First-principles data

Calculations on β-sodium metavanadate(100) (No. 62) with r²SCAN+rVV10 yield a surface energy per unit area of 0.4 J m-2. Calculations on ordered RbBr0.5Cl2.5 (No. 11) with r²SCAN yield a modulus of rigidity (G) of 5 GPa and a modulus of elasticity of 13 GPa. With r²SCAN, we obtain for ZnIn2Se3 (No. 160) a calculated energy band gap of 0.8 eV. With r²SCAN, we obtain for V3SiC2 (P63/mmc) an atomic volume of 10 Å³ per atom. With r²SCAN+rVV10, we obtain for Tl6Ti2O7 (No. 12) a mass density of 7.95 g/cm3, an energy above the convex hull of competing phases of 14 meV atom⁻¹ and an E_coh of 4.72 eV atom⁻¹. Calculations on ordered Bi2Te1.5S1.5 (No. 160) with AMSET without the carriers' screening of phonons (r²SCAN's bands fitted to HSE06's, with spin-orbit coupling) yield a μn from AMSET at 600 K and 10¹⁹ electrons/cm³ of 20 cm²/Vs. Calculations on Pt2CuSn2 (No. 164) with r²SCAN+rVV10 yield a modulus of rigidity (G) of 33 GPa and a modulus of elasticity of 91 GPa. With r²SCAN, we obtain for orthorhombic dicalcium stannide (temperature: 600) a lattice contribution to the thermal conductivity at 600 K, maximized over direction (Boltzmann equation, r2SCAN functional) of 0.87 W/(m K), a κL (avg., isotopically pure, 600 K, r2SCAN-BTE) of 0.79 W/(m K), a r2SCAN BTE 4ph share of heat-carrying phonon scattering at T = 600 K of 12.0 %, a Λ50 at 600 K (phonon BTE, r2SCAN) of 6.3 nm, an a-axis lattice thermal conductivity at 600 K (r2SCAN, phonon BTE) of 0.70 W/(m K) and a b-axis lattice thermal conductivity at 600 K from the Boltzmann transport equation with r2SCAN of 0.87 W/(m K). With HSE06, we obtain for MgMn2O4 (I41/amd) a frequency of the highest optical mode at Γ calculated with the HSE06 hybrid functional, neglecting LO–TO splitting of 692 1/cm, an IR intensity of the strongest mode (HSE06) of 2562 km/mol per formula unit, a volume-normalised total infrared band strength at the HSE06 level of 64.08 km/mol per Å³, a HSE06-calculated ratio of the strongest infrared line's strength to the summed strength of all lines of 53 % and a ν (strongest IR line, HSE06) of 497 1/cm. Calculations on BaCdOS (No. 63) with r²SCAN yield a formation enthalpy of -1.8 eV atom⁻¹. Calculations on LTB(101) (No. 110) (alt. termination) with r²SCAN (remark: may be polar) yield a surface energy per unit area of 1.2 J m-2. Calculations on CdInGeAsSeCl2 (No. 164) with r²SCAN yield a mass density of 4.54 g/cm3, an energy above the convex hull of competing phases of 33 meV atom⁻¹ and an E_coh of 2.97 eV atom⁻¹.